Formula; Case; Method; Remark; Result
uncovered (110) face of molybdenum; C atom (bonded to 3 H and C) of intact adsorbed EtI, θ = 0.89 nm⁻²; r2SCAN on r2SCAN+rVV10 geometries; at best metastable, as a reacted form is lower; "Bader charge on C in the ground state -0.02 e; Q_Bader of C (final state, incl. core-hole charge) -1.14 e; number of electrons gained by the adsorbate on core-hole formation from Bader analysis, which overestimates the charge transfer 0.58"
O vacancy near the interface between amorphous SiO2 and monolayer MoS2, SiO2 on top; 2.5 Å into the amorphous SiO2 from interface 1, total charge 0, reaction: Si-Si + H2O → Si-OH + H-Si; r2SCAN+rVV10 + harmonic transition-state theory; "one path at one site in one model; only H's modes are counted; no tunnelling; not checked against measurements"; "kinetic isotope effect on the reverse rate constant, kH/kD, at 125 °C 1.8; kinetic isotope effect on the reverse rate constant, kH/kD, at 400 °C 1.6"